Computed values

tetragonal Pt5InGe in P4/mmm, (001) biaxial strain, ε = -1.5% | r²SCAN | volume per atom: 16.1 Å3/atom
monoclinic Fe2Pt3Ni7 in C2/m | r2SCAN+rVV10 | magnetic moment: 1.09 Bohr magnetons per atom
CoPt3Ni2Si3 in Imm2 | HISS | calculated E_g: 0.00 eV
tetragonal RuNi3Al4 in P4/mmm | GGA-PBEsol | lowest ω_opt(Γ) (< 0 if imaginary): 156.7 cm^-1
Cu4IrNiAl6 in P4mm | HISS | electronic DOS in a window of about ±0.4 eV centered on the Fermi energy: 0.197 states/eV per atom
orthorhombic TaW5Mo in Fmm2 | GGA-PBEsol | electronic DOS in a window of about ±0.2 eV centered on the Fermi energy: 0.412 states/eV per atom | Voigt–Reuss–Hill shear modulus: 140.0 GPa | Young's modulus (Voigt–Reuss–Hill average): 363.3 GPa | Voigt-Reuss-Hill Poisson ratio ν_VRH: 0.298 | longitudinal wave velocity of the polycrystalline aggregate: 5.213 km s⁻¹ | transverse sound velocity v_t of the polycrystalline aggregate: 2.798 km s⁻¹
orthorhombic HfGaB4 in Immm | AM05 | volume per atom: 9.6 Å3/atom
triclinic C6H8Te4 in P1, under 4 GPa | r2SCAN+D3(BJ) | theoretical density: 4.292 g/cm3 | average nearest-neighbor distance: 1.346 Å | average distance from the Te site to its first coordination shell: 1.930 Å
rhombohedral C4Cl3CoO4Si in R3 | M11 | calculated E_g: 10.86 eV
Ga8As7Sb in I-42m, on the lattice of In8As7Sb | r²SCAN | average nearest-neighbor distance: 2.658 Å | mean bond length between the Ga site and its 4 nearest neighbours: 2.671 Å
Sn6TeSe in Pmm2, +0.8% biaxial strain in the (010) plane | GGA-PBEsol | distance from Sn to its farthest first-shell neighbor: 3.170 Å | perpendicular strain ε_⊥ along the (010) normal: -0.193 %
rhombohedral NaBe2Zn2P3 in R-3m, ordering with R-3m symmetry, 100% of pairs unlike | PET-OMat-S+D3(BJ) (machine-learned potential) | ΔE_f: -0.24 eV atom⁻¹